Simulation summary

diamond cubic Si, antimony–tellurium defect pair (Sb_Si–Te_Si), q = +1 by r2SCAN meta-GGA (remark: such values missed their lab check; one k-point can split like atoms by about 0.3 eV; the frozen core may make Si's shifts 10 to 20% too large) -> initial-state Si 2p core-level shift (CLS) in binding energy vs. pristine bulk, mean over 3 atoms 2.9 Å from the defect centre 0.84 eV, initial-state Si 2p core-level shift (CLS) in binding energy vs. pristine bulk, mean over 3 atoms 3.7 Å from the defect centre 0.37 eV, initial-state Si 2p core-level shift (CLS) in binding energy vs. pristine bulk, mean over 5 atoms 3.9 Å from the defect centre 0.39 eV, initial-state Si 2p core-level shift (CLS) in binding energy vs. pristine bulk, mean over 3 atoms 4.3 Å from the defect centre 0.31 eV, initial-state Si 2p core-level shift (CLS) in binding energy vs. pristine bulk, mean over 2 atoms 4.4 Å from the defect centre 0.28 eV, initial-state Si 2p core-level shift (CLS) in binding energy vs. pristine bulk, mean over 3 atoms 4.9 Å from the defect centre 0.29 eV
quartz (SiO2) in P3221, substitutional selenium impurity at the oxygen site (Se_O), q = 0 by r2SCAN meta-GGA (remark: such values missed their lab check; the frozen core may make Si's shifts 10 to 20% too large) -> initial-state Si 2p core-level binding-energy shift relative to the perfect crystal (single atom 2.2 Å from the defect center, lower value of the 2 inequivalent sites at that distance) -0.05 eV, initial-state Si 2p core-level binding energy shift relative to the pristine crystal for an atom 2.2 Å from the defect center (higher value of 2 inequivalent site types at that distance) 0.02 eV, initial-state Si 2p core-level binding energy shift relative to the pristine crystal for an atom 3.2 Å from the defect center 0.05 eV, initial-state Si 2p core-level binding energy shift relative to the pristine crystal for an atom 3.6 Å from the defect center 0.05 eV, initial-state Si 2p core-level binding energy shift relative to the pristine crystal for an atom 4.5 Å from the defect center 0.08 eV, initial-state Si 2p core-level binding energy shift relative to the pristine crystal for an atom 4.8 Å from the defect center 0.06 eV
4H-SiC in P63mc, vacancy of C next to a vacancy of C, 4H polytype, charge 0, on the C site with 4 Si at 1.89 Å by r2SCAN meta-GGA (remark: such values missed their lab check; the frozen core may make Si's shifts 10 to 20% too large) -> initial-state Si 2p core-level binding energy shift relative to the pristine crystal for an atom 1.1 Å from the defect center -0.57 eV, initial-state Si 2p core-level shift (CLS) in binding energy vs. pristine bulk, mean over 2 atoms 2.4 Å from the defect centre -0.43 eV, initial-state Si 2p core-level binding-energy shift relative to the perfect crystal (single atom 2.5 Å from the defect center, lower value of the 2 inequivalent sites at that distance) 0.56 eV, initial-state Si 2p core-level binding energy shift relative to the pristine crystal for an atom 2.5 Å from the defect center (higher value of 2 inequivalent site types at that distance) 0.66 eV, initial-state Si 2p core-level binding-energy shift relative to the perfect crystal (single atom 3.3 Å from the defect center, lower value of the 2 inequivalent sites at that distance) -0.45 eV, initial-state Si 2p core-level binding energy shift relative to the pristine crystal for an atom 3.3 Å from the defect center (higher value of 2 inequivalent site types at that distance) 0.60 eV